formula & symmetry & case & functional & remark & eigenvalue of the ¹³⁹La hyperfine interaction tensor with the smallest absolute value [MHz] & lanthanum-139 principal hyperfine constant A$_2$ (second largest in magnitude) [MHz] & eigenvalue of the ¹³⁹La hyperfine interaction tensor with the largest absolute value [MHz] \\
\hline
hexagonal La$_2$O$_3$ & P$\bar{3}$m1 & H at an interstitial site, charge 0, spin 1/2, about D3d symmetry, nucleus: La with 7 O at 2.37 to 2.74 Å and 1 H at 2.74 Å, 2.74 Å from the atom with the most spin, mean of 6 alike & HSE06 & this charge is never the stable one; the isotropic part lacks core polarization & -18.1 & -19.6 & -19.6 \\